First-principles data

[HSE] HBO (space group R32, No. 155): theoretical direct band gap = 7.21 eV
[HSE06 under pressure (with r2SCAN's cells and pressures)] LiTlHfSe3 (space group Cmcm, No. 63): dE_g/d(ln V) (HSE06) = 3.01 eV, dE_g/d ln V of the lowest direct gap (HSE06) = 3.32 eV, magnitude of the HSE06 bandgap deformation potential aV = 3.01 eV
[r²SCAN] TiNb3 (space group Fm-3m, No. 225): mean atomic volume = 18 Å^3/atom
[r²SCAN] LiSr2FeN2 (space group P42/mnm, No. 136): crystal density = 4.05 g/cm3, decomposition energy ΔEd (compound minus competing phases) = -8 meV/atom, E_coh = 3.87 eV per atom
[r²SCAN] BaLaCuGaO5 (space group Cc, No. 9): ΔHf = -2.5 eV per atom
[r²SCAN] W2CoNiSi2 (space group Amm2, No. 38): ΔHf = -0.4 eV per atom
[GGA-PBE] La2Au2Bi (space group P4/mbm): mean atomic volume = 28 Å^3/atom
[r2SCAN+D4] HfONH (space group Pnma, No. 62): ΔHf = -2.1 eV per atom